[transition-state theory with Eckart tunneling on ωB97M-V//ωB97X-D3(BJ)] gas-phase reaction Mo(MeCp)(CO)2(NO) + SiH(OSiH3)3 → MoH(CO)2(NO) + Si(OSiH3)3(cyclo[C(CH3)CHCHCHCH]), second reactant: a molecular model of a hydride; surface modeled: silica (remark: not checked against measurements): log10 of the rate constant in cm³ molecule⁻¹ s⁻¹ (100 °C, high-pressure limit) = -49.3, log10 of the rate constant in cm³ molecule⁻¹ s⁻¹ (200 °C, high-pressure limit) = -42.0, log10 of the rate constant in cm³ molecule⁻¹ s⁻¹ (300 °C, high-pressure limit) = -37.7, log10 of the rate constant in cm³ molecule⁻¹ s⁻¹ (400 °C, high-pressure limit) = -34.6